DFT results

compound, space group, system, functional, remark, result
zincblende GeSi, -, "O-on-Ge substitution (O_Ge), ordered model, charge -1, 1 unpaired electron, O relaxed off the site, like an interstitial beside a vacancy, no free-carrier scattering, 1e20 defects/cm³", r²SCAN + T-matrix and Boltzmann transport, "this method missed its lab check on dopants that give free carriers; leaves out scattering by the defect's spin or reorientation; the real, disordered material conducts heat much less well", lattice thermal conductivity at 300 K (free paths limited by boundaries to 20 nm) 6.60 W/(m K); lattice thermal conductivity at 300 K (free paths limited by boundaries to 100 nm) 11.6 W/(m K); lattice thermal conductivity at 300 K (free paths limited by boundaries to 1000 nm) 18.4 W/(m K)
BN, "F-43m, no. 216", "La-on-B substitution (La_B), charge +2, no free-carrier scattering, 1e20 defects/cm³", r²SCAN + T-matrix and Boltzmann transport, this method missed its lab check on dopants that give free carriers; the defect's scattering is probably a little low, lattice thermal conductivity at 300 K (free paths limited by boundaries to 20 nm) 51.0 W/(m K); lattice thermal conductivity at 300 K (free paths limited by boundaries to 100 nm) 113 W/(m K); lattice thermal conductivity at 300 K (free paths limited by boundaries to 1000 nm) 176 W/(m K)
InAs, -, "La-on-In substitution (La_In), neutral, 1e20 defects/cm³", HSE06 (partly with r²SCAN force constants) + T-matrix and Boltzmann transport, "the same calculation in r2SCAN missed its lab check; from a small supercell, whose images affect the defect strongly", lattice thermal conductivity at 300 K (free paths limited by boundaries to 20 nm) 2.67 W/(m K); lattice thermal conductivity at 300 K (free paths limited by boundaries to 100 nm) 4.85 W/(m K); lattice thermal conductivity at 300 K (free paths limited by boundaries to 1000 nm) 7.63 W/(m K)
C, "Fd-3m, no. 227", "Ba substitutional (Ba_C), charge -2, no free-carrier scattering", PBEsol (partly with r²SCAN force constants) + T-matrix and Boltzmann transport, "the same calculation in r2SCAN missed its lab check on dopants that give free carriers; from a small supercell, whose images affect the defect strongly", lattice thermal conductivity at 300 K (1e17 defects/cm³) 2280 W/(m K); lattice thermal conductivity at 300 K (1e18 defects/cm³) 2110 W/(m K); lattice thermal conductivity at 300 K (1e19 defects/cm³) 1340 W/(m K); lattice thermal conductivity at 300 K (1e20 defects/cm³) 381 W/(m K)
beta-Ga2O3, C2/m, "interstitial Fe, charge +3, 5 unpaired electrons, no free-carrier scattering, averaged over directions", HSE06 (partly with r²SCAN force constants) + T-matrix and Boltzmann transport, "the same calculation in r2SCAN missed its lab check on dopants that give free carriers; the defect's scattering is probably a little low; leaves out scattering by the defect's spin or reorientation; rough, as a distortion around the defect is nearly unstable", lattice thermal conductivity at 300 K (1e17 defects/cm³) 16.2 W/(m K); lattice thermal conductivity at 300 K (1e18 defects/cm³) 16.1 W/(m K); lattice thermal conductivity at 300 K (1e19 defects/cm³) 15.1 W/(m K); lattice thermal conductivity at 300 K (1e20 defects/cm³) 10.6 W/(m K); lattice thermal conductivity at 300 K (1e21 defects/cm³) 5.08 W/(m K)
beta-Si3N4, "P6_3/m, no. 176", "interstitial Na (Na_i), charge +1, no free-carrier scattering, 1e20 defects/cm³, averaged over directions", HSE06 (partly with r²SCAN force constants) + T-matrix and Boltzmann transport, "the same calculation in r2SCAN missed its lab check on dopants that give free carriers; the defect's scattering is probably a little low; this method makes the pure crystal's conductivity far too high; rough, as an atom is too loosely held to be harmonic", lattice thermal conductivity at 300 K (free paths limited by boundaries to 20 nm) 22.4 W/(m K); lattice thermal conductivity at 300 K (free paths limited by boundaries to 100 nm) 52.8 W/(m K); lattice thermal conductivity at 300 K (free paths limited by boundaries to 1000 nm) 104 W/(m K)
ZnO, -, "B-on-O substitution (B_O), charge +3, B relaxed off the site, like an interstitial beside a vacancy, no free-carrier scattering, 1e20 defects/cm³, averaged over directions", PBEsol (partly with r²SCAN force constants) + T-matrix and Boltzmann transport, "the same calculation in r2SCAN missed its lab check on dopants that give free carriers; the defect's scattering is probably a little low; from a small supercell, whose images affect the defect strongly; the force constants are rough", lattice thermal conductivity at 300 K (with only the defect's force-constant change) 18.3 W/(m K)
zinc-blende BP, F-43m, "interstitial As, charge +1, no free-carrier scattering", r²SCAN + T-matrix and Boltzmann transport, "this method missed its lab check on dopants that give free carriers; rough, as it's largely extrapolated to long waves", lattice thermal conductivity at 300 K (1e21 defects/cm³) 32.7 W/(m K)